[HSE06 hybrid DFT] HfZr₆C₂N₅ [Imm2, orthorhombic]: electronic density of states near the Fermi level (within about 0.4 eV) = 0.233 states/eV per atom
[rev-vdW-DF2] Ca₃Pd₇Ag₂ [C2/m, monoclinic], neutral Ag self-interstitial, 36-atom supercell: electronic density of states near the Fermi level (within about 0.4 eV) = 0.450 states/eV per atom
[HSE06 hybrid DFT] Zr4C2NO [R-3m], neutral N vacancy, 32-atom cell: electronic density of states near the Fermi level (within about 0.4 eV) = 0.240 states/eV per atom
[optPBE-vdW] NpSi₂ [C2/c, monoclinic], neutral Si self-interstitial, 24-atom supercell: electronic density of states near the Fermi level (within about 0.4 eV) = 1.613 states/eV per atom, spin polarization P close to the Fermi level = 2.58 %, net spin magnetization integrated over the cell = 0.655 μB, maximum spin magnetic moment on a single atom = 3.560 μB
[HSE06 hybrid DFT] Hf₃C₂Si [P6₃/mmc, hexagonal]: electronic density of states near the Fermi level (within about 0.4 eV) = 0.233 states/eV per atom, Hill shear modulus = 139.3 GPa, isotropic Young's modulus in the Voigt–Reuss–Hill (VRH) scheme = 336.0 GPa, single-crystal elastic constant C11 = 365.8 GPa, single-crystal elastic constant C12 = 98.43 GPa, single-crystal elastic constant C13 = 107.7 GPa
[DFT (PBEsol)] SrAg₆Zn₆ [C2/m, monoclinic]: electronic density of states near the Fermi level (within about 0.4 eV) = 0.325 states/eV per atom
[DFT (PBEsol)] Ta₄AlC₃ MAX phase, Cd substituting for Al, 25% Cd doping: electronic density of states near the Fermi level (within about 0.4 eV) = 0.284 states/eV per atom
[DFT-LDA] 1T-HfTe₂ [P-3m1, trigonal]: electronic density of states near the Fermi level (within about 0.4 eV) = 0.278 states/eV per atom
[HSE06 hybrid DFT] Mg₂AuZn₃ [R-3m, rhombohedral], Cd substituting for Mg, substituted fraction x = 1/8: electronic density of states near the Fermi level (within about 0.4 eV) = 0.211 states/eV per atom
[DFT (PBEsol)] LaY3Co2In2 [Cm]: electronic density of states near the Fermi level (within about 0.4 eV) = 0.780 states/eV per atom, mixing energy relative to La₂CoIn and Y₂CoIn in the Cmcm structure = -0.721 meV/atom
[r2SCAN+rVV10] Hf₂ZrTi₃N₆ [Cm, monoclinic]: electronic density of states near the Fermi level (within about 0.4 eV) = 0.371 states/eV per atom
[HSEsol] SnPtGe [F-43m]: electronic density of states near the Fermi level (within about 0.4 eV) = 0.333 states/eV per atom
[HISS] NbFeP [Pnma, orthorhombic]: electronic density of states near the Fermi level (within about 0.4 eV) = 0.182 states/eV per atom
[r2SCAN meta-GGA] CaNi₄Au₈ [C2/m, monoclinic], neutral Ca-on-Ni antisite, 26-atom supercell: electronic density of states near the Fermi level (within about 0.4 eV) = 0.634 states/eV per atom
[AM05] HfCu₂ [I4/mmm, tetragonal], Nb substituting for Hf, substituted fraction x = 1/9: electronic density of states near the Fermi level (within about 0.4 eV) = 0.467 states/eV per atom
[r2SCAN meta-GGA] La₂Pt₂Pd₄B [I4/mmm, tetragonal]: electronic density of states near the Fermi level (within about 0.4 eV) = 0.336 states/eV per atom
[r2SCAN+SOC] Ru6IrAg [P4/mmm], Pt substituting for Ag, 1 in 4: electronic density of states near the Fermi level (within about 0.4 eV) = 1.096 states/eV per atom
[DFT (PBEsol)] Mg₃RhIn₃ [P6₃/mmc, hexagonal], Zn substituting for In, substituted fraction x = 1/12: electronic density of states near the Fermi level (within about 0.4 eV) = 0.369 states/eV per atom
[r2SCAN meta-GGA] Ta₇Ir [Pm-3, cubic], neutral Ta vacancy (14-fold site), 32-atom supercell: electronic density of states near the Fermi level (within about 0.4 eV) = 0.818 states/eV per atom
[MS-B86bl] Y₇Ga₃N₂ [P2/m, monoclinic]: electronic density of states near the Fermi level (within about 0.4 eV) = 0.420 states/eV per atom
[DFT (PBEsol)] LuPo [Fm-3m], La substituting for Lu, 1 in 16: electronic density of states near the Fermi level (within about 0.4 eV) = 0.706 states/eV per atom
[HSE06 hybrid DFT] NbW₃Mo₂ [P4/mmm, tetragonal], Hf substituting for W (next to 8 W), substituted fraction x = 1/12: electronic density of states near the Fermi level (within about 0.4 eV) = 0.349 states/eV per atom
[MS0] hcp Fe [P6₃/mmc, hexagonal], substitutional Co, substituted fraction x = 1/36: electronic density of states near the Fermi level (within about 0.4 eV) = 0.800 states/eV per atom, spin polarization P close to the Fermi level = -58.68 %, net spin magnetization integrated over the cell = 96.62 μB, maximum spin magnetic moment on a single atom = 2.721 μB
[DFT (PBEsol)] Sr₃Mg₃In₈ [Immm, orthorhombic]: electronic density of states near the Fermi level (within about 0.4 eV) = 0.354 states/eV per atom, Hill shear modulus = 23.11 GPa, isotropic Young's modulus in the Voigt–Reuss–Hill (VRH) scheme = 58.34 GPa, polycrystalline Poisson's ratio ν (Hill average) = 0.262
[rev-vdW-DF2] NbV₂C₂ [R-3m, rhombohedral]: electronic density of states near the Fermi level (within about 0.4 eV) = 0.553 states/eV per atom
[DFT (PBEsol)] Zr₄SnS₈ [R-3m, rhombohedral], Ta substituting for Zr (site 1 of 2), substituted fraction x = 1/8: electronic density of states near the Fermi level (within about 0.4 eV) = 0.382 states/eV per atom
[DFT-LDA] Ca₃Y [P4/nmm, tetragonal], neutral Ca vacancy (site 1 of 3), 32-atom supercell: electronic density of states near the Fermi level (within about 0.4 eV) = 1.290 states/eV per atom
[r2SCAN meta-GGA] Fe₃Ni₅ [R3m, rhombohedral]: electronic density of states near the Fermi level (within about 0.4 eV) = 0.921 states/eV per atom, spin polarization P close to the Fermi level = -70.37 %, maximum spin magnetic moment on a single atom = 2.794 μB
[HSE06 hybrid DFT] La₂PAs [P4/mmm, tetragonal]: electronic density of states near the Fermi level (within about 0.4 eV) = 0.061 states/eV per atom
[BEEF-vdW] Cu4O3 [I41/amd], W substituting for Cu (4-fold site), 1 in 16: electronic density of states near the Fermi level (within about 0.4 eV) = 0.412 states/eV per atom, spin polarization P close to the Fermi level = -11.35 %, net spin magnetization integrated over the cell = 2.573 μB, maximum spin magnetic moment on a single atom = 0.463 μB
[r2SCAN meta-GGA] Ir₂Ni₄In₂C [P4/mmm, tetragonal], neutral In-on-Ir antisite, 36-atom supercell (remark: doubtful: the average over energy may be far from the value at the Fermi level itself, and can even change the other way): electronic density of states near the Fermi level (within about 0.4 eV) = 0.458 states/eV per atom
[AM05] Pd₃Te₂ [R32, rhombohedral], neutral Pd-on-Te antisite, 35-atom supercell: electronic density of states near the Fermi level (within about 0.4 eV) = 0.508 states/eV per atom